Simulation summary

the gas-phase silylation W((CH3)3CN)2(N(CH3)2)2 + Si2H6 → W((CH3)3CN)2(N(CH3)2)(SiH3) + SiH3N(CH3)2 was studied in ωB97X-D3(BJ), where its r(W–N) of the reacting bond in the first reactant equals 1.97 angstrom, its Mayer bond order in reactant 1 of the W–N bond involved in the reaction equals 1.06, its W Hirshfeld charge (first reactant) equals 0.65 e, its length of the Si-Si bond of the second reactant that undergoes reaction equals 2.33 angstrom, its Mayer bond order of the reactive silicon–silicon bond in reactant 2 equals 0.95 and its partial atomic charge (Hirshfeld) on the reacting silicon of the second reactant equals 0.2 e.